First-principles data

optB88-vdW//rev-vdW-DF2 predicts that the surface reaction Al(CH$_3$)$_3$Cl(ads) + CoCl(ads) → Al(CH$_3$)$_2$Cl(ads) + Co(CH$_3$)Cl(ads) on Al/Co-terminated CoAl(110) (remark: the same calculation in rev-vdW-DF2 missed its lab check; the program warned about an electronic state; the path may rise further; only an estimate, as no saddle converged) has an E$_a$ relative to separately adsorbed reactants of 0.73 eV. optB88-vdW//rev-vdW-DF2 gives the reaction of adsorbed cyclo[C(CH$_2$CH$_3$)CH(O)CHCHCHCH] with adsorbed O to adsorbed cyclo[C(CH$_2$CH$_2$)CH(O)CHCHCHCH] and OH on Ru(10$\bar{1}$5) (remark: the same calculation in rev-vdW-DF2 missed its lab check) an E$_a$ relative to separately adsorbed reactants of 1.70 eV. r2SCAN+rVV10//rev-vdW-DF2 predicts that the surface reaction Ti(N(CH3)2)2Cl2(ads) + AlCl3(ads) → Ti(N(CH3)2)2Cl(ads) + AlCl4(ads) on aluminum-terminated Al3Ti(110) (remark: the same calculation in rev-vdW-DF2 missed its lab check; further bonds break past the saddle) has an E$_a$ relative to separately adsorbed reactants of 0.74 eV. r2SCAN+rVV10//rev-vdW-DF2 gives the elementary step Ti(CH$_3$)Cl$_3$* + SiH$_3$* → Ti(CH$_3$)Cl$_2$* + SiH$_3$Cl* on Si-terminated C54-TiSi$_2$(111) (remark: the same calculation in rev-vdW-DF2 missed its lab check) an E$_a$ relative to separately adsorbed reactants of 1.07 eV. r2SCAN+rVV10//rev-vdW-DF2 gives Cl transfer from ScCp2Cl* to Al(CH$_3$)$_3$* to form ScCp2* and Al(CH$_3$)$_3$Cl* on Al/Sc-terminated Al$_3$Sc(111) (remark: the same calculation in rev-vdW-DF2 missed its lab check; a lower path, on which other bonds change too, may exist; only an estimate, as no saddle converged) an E$_a$ relative to separately adsorbed reactants of 0.69 eV. RPBE//rev-vdW-DF2 predicts that the conversion of adsorbed RhH(CO)$_4$ and adsorbed oxygen into adsorbed RhH(CO)$_3$ and adsorbed CO$_2$ on Rh(111) (remark: a bond is so stretched that an adsorbate may be little more than its pieces; the barrier may be far too high, as the path may not begin at the reactant's lowest pose; only an estimate, as no saddle converged) has an E$_a$ relative to separately adsorbed reactants of 1.29 eV. r2SCAN+rVV10//rev-vdW-DF2 predicts that the reaction ZrI4* + SiCl3* → ZrI3* + SiCl3I* on Si-terminated ZrSi2(021) (axes c < a < b) (remark: the same calculation in rev-vdW-DF2 missed its lab check; close to its periodic image, so may depend on the cell's size; the top lies below the separated reactants or products) has an E$_a$ relative to separately adsorbed reactants of 0.71 eV. optB88-vdW//rev-vdW-DF2 predicts that the elementary step MoI$_4$* + SiI$_3$* → MoI$_3$* + SiI$_4$* on Si-terminated tetragonal MoSi$_2$(112) (remark: the same calculation in rev-vdW-DF2 missed its lab check; close to its periodic image, so may depend on the cell's size; only an estimate, as no saddle converged) has an E$_a$ relative to separately adsorbed reactants of 0.53 eV. RPBE//rev-vdW-DF2 predicts that the reaction Ta(CH3)3Cl2* + H* → Ta(CH3)2Cl2* + CH4* on Al-terminated Al3Ta(110) (remark: an adsorbed state has a lower form, perhaps behind a barrier; a lower minimum lies just before the saddle) has an E$_a$ relative to separately adsorbed reactants of 0.73 eV. RPBE//rev-vdW-DF2 gives the reaction MoF6* + BH2* → MoF5* + BH2F* on Mo(110) (remark: an adsorbed state has a lower form, perhaps behind a barrier; the path may rise further; a lower minimum lies just before the saddle; only an estimate, as no saddle converged; further bonds break past the saddle; the top lies below the separated reactants or products) an E$_a$ relative to separately adsorbed reactants of -0.01 eV. r2SCAN+rVV10//rev-vdW-DF2 gives the reaction H2O* + Cl* → HCl* + OH* on Ni(111) (remark: the same calculation in rev-vdW-DF2 missed its lab check) an E$_a$ relative to separately adsorbed reactants of 1.28 eV. r2SCAN+rVV10//rev-vdW-DF2 gives the reaction Al(C2H5)3* + RuCl4* → Al(C2H5)3Cl* + RuCl3* on Al-terminated RuAl(100) (remark: the same calculation in rev-vdW-DF2 missed its lab check; close to its periodic image, so may depend on the cell's size; only an estimate, as no saddle converged) an E$_a$ relative to separately adsorbed reactants of 0.55 eV. rev-vdW-DF2 gives the reaction Ir(EtCp)(cod)* + O* → Ir(cyclo[CCH2CH2CHCHCH2CH2CH])(EtCp)* + OH* on Ir(111) (cod: 1,5-cyclooctadiene) (remark: this method missed its lab check; a lower path, on which other bonds change too, may exist) an E$_a$ relative to separately adsorbed reactants of 0.98 eV. r2SCAN+rVV10//rev-vdW-DF2 predicts that the reaction TiF2* + H* → TiF* + HF* on N/Ti-terminated TiN(100) (remark: the same calculation in rev-vdW-DF2 missed its lab check; freeing the products takes more than this barrier; a reactant or product has no intact minimum) has an E$_a$ relative to separately adsorbed reactants of 2.84 eV. rev-vdW-DF2 predicts that the reaction TiCpCl2* + AlH3Cl* → TiHCpCl2* + AlH2Cl* on Al-terminated γ-TiAl(110) (remark: this method missed its lab check; a bond is so stretched that an adsorbate may be little more than its pieces; the barrier may be far too high, as the path may not begin at the reactant's lowest pose; further bonds break past the saddle) has an E$_a$ relative to separately adsorbed reactants of 0.36 eV. rev-vdW-DF2 predicts that the conversion of adsorbed CH$_3$N(CH$_3$)CH$_2$C(CH$_3$)(O)O and adsorbed oxygen into adsorbed CH$_3$N(CH$_3$)CHC(CH$_3$)(O)O and adsorbed OH on Cu(111) (remark: this method missed its lab check) has an E$_a$ relative to separately adsorbed reactants of 1.06 eV.